Computed values

| crystal | case | method | remark | result |
|---|---|---|---|---|
| bare Ru(0001) | reaction SiMe3(NHSiMe3) → Si2C5H16N* + CH3* (SiMe3(NHSiMe3) = hexamethyldisilazane), 1.01 nm² cell | RPBE//r2SCAN+rVV10 | not checked against measurements | E(adsorbed products) − E(separated reactants), with the surface annealed 0.30 eV |
| otherwise H-covered Ge(001)-2×1, strained by +1.5% in its plane | reaction Cl* + H* → HCl(g) (recombinative desorption; both atoms leave one Ge atom) with both atoms from the first of two neighbouring top atoms that aren't dimerised (GeH-Cl and GeH-H), 2.64 nm² cell | ωB97M-V//r2SCAN+rVV10 with a CCSD(T) cluster correction | not checked against measurements | energy of reaction to the separated products 1.65 eV; energy change of reaction up to the adsorbed products 1.46 eV; energy of desorption of the gaseous product 0.19 eV |
| reaction PhEt* → cyclo[C(CHCH3)CHCHCHCHCH]* + H* on Mo(111) | PhEt: ethylbenzene | RPBE//rev-vdW-DF2 | not checked against measurements | energy of reaction with all species adsorbed separately -0.50 eV |
| clean Si(001)-2×1, strained by −3.0% in its plane, with its top layer of Bi | reaction 2 Bi (top layer) → Bi2(g) + a dimer vacancy (desorption of a group V dimer) at the two atoms of one dimer (bare Bi and bare Bi), 2.22 nm² slab cell | HSE06-D3(BJ)//r2SCAN+rVV10 | not checked against measurements; for the first to leave a perfect terrace | energy of reaction to the separated products 3.44 eV |
| the reaction CHNHC* → CHNC* + H* on Ir(111) | - | rev-vdW-DF2 | not checked against measurements | energy of reaction with all species adsorbed separately 0.27 eV |
| GaN (10-10) surface, otherwise clean | reaction CH3* + H* → CH4(g) (recombinative desorption) at two bonded surface atoms (Al-CH3 and N-H), 1.32 nm² slab cell | ωB97M-V//r2SCAN+rVV10 | not checked against measurements | energy of reaction to the separated products 1.62 eV |
| the reaction CH3NH2* → CH3NH* + H* on Al/Co-terminated CoAl(110) | - | optB88-vdW//rev-vdW-DF2 | not checked against measurements | energy of reaction with all species adsorbed separately -0.36 eV |
| hydroxylated monoclinic ZrO2(-111), with 4.5 bridging OH per nm² | reaction [C6H6N]* + Ru(tmm)(CO)3 → [C6H6N]Ru(tmm)(CO)2* + CO (Ru(tmm)(CO)3 = tricarbonyl(trimethylenemethane)ruthenium) at a full inhibitor layer of aniline (bound by aniline + OH* → C6H6N* + H2O; 2.3 per nm²), less one molecule per cell,, 1.33 nm² cell | optB88-vdW//r2SCAN+rVV10 | not checked against measurements; the separated products may be too high | ΔEr for non-interacting reactants going to non-interacting products 0.74 eV |
| reaction HBr* + O* → OH* + Br* on Si-terminated Mo5Si3(110) | - | rev-vdW-DF2 | not checked against measurements | energy of reaction with all species adsorbed separately -1.30 eV |
| CHCHCHCHC* dissociation to CHCHCHCH* + C* over the Si-terminated C54-TiSi2(111) slab | - | optB88-vdW//rev-vdW-DF2 | not checked against measurements; the surface itself rearranges | energy of reaction with all species adsorbed separately 0.24 eV |
| bare (100) face of TiN | reaction Mo(PhEt)2 → C16H19Mo* + H* (by C-H scission, with the H going to the surface's N; Mo(PhEt)2 = bis(ethylbenzene)molybdenum), lateral cell area: 1.16 nm² | optB88-vdW//r2SCAN+rVV10 | not checked against measurements; a structure isn't fully relaxed | ΔEr for forming the adsorbed products from the non-interacting reactants -0.34 eV |
| NO_ads → N_ads + O_ads on CoSi2(111), Si-terminated | - | RPBE//rev-vdW-DF2 | not checked against measurements; the surface itself rearranges | energy of reaction with all species adsorbed separately -1.11 eV |